* monoclinic Ta-Nb compound TaNb5 (C2/m): r2SCAN meta-GGA DOS within ~0.2 eV of EF 1.371 states/eV per atom
* rhombohedral CdSnPAs (R3m): OFR2 computed electronic band gap 0.00 eV
* MgCdSe2 (R3m): r2SCAN meta-GGA relative energy E_rel (reference: P-4m2 structure) 1.76 meV/atom
* hexagonal lanthanum copper arsenide LaCuAs (P-6m2): DFT (PBEsol) ρ(300 K) 75.7 micro-ohm cm